We ran DFT (r2SCAN) on La2O2Se (P-3m1) (at 1 GPa) and found that its (V − V_0)/V_0 is -1.004 %.

We ran DFT (r2SCAN) on Ge1 La4 Ru4 Si3 (I4mm, #107) (external pressure of 0.5 GPa) and found that its (V − V_0)/V_0 is -0.810 %.

When Al1 B1 P2 (R3m, #160) (external pressure of 2 GPa) is calculated with DFT (r2SCAN), the (V − V_0)/V_0 is -1.758 %.

When Ga2 Mg1 Sr1 Zn1 (I-4m2, #119) (external pressure of 1 GPa) is calculated with DFT (r2SCAN), the (V − V_0)/V_0 is -1.877 %.

When 4H-SiC (P63mc) (at 15 GPa) is calculated with DFT (r2SCAN), the (V − V_0)/V_0 is -5.718 %.

When Cu1 Ga1 I4 (I-4, #82) (external pressure of 1 GPa) is calculated with hybrid DFT (HSE06), the (V − V_0)/V_0 is -11.16 %.

We ran DFT (r2SCAN) on Ga4AlN4As (I-4m2) (at 10 GPa) and found that its (V − V_0)/V_0 is -5.508 %.

We ran DFT (r2SCAN) on Si7 Sn3 (I-4m2, #119) (external pressure of 0.5 GPa) and found that its (V − V_0)/V_0 is -0.664 %.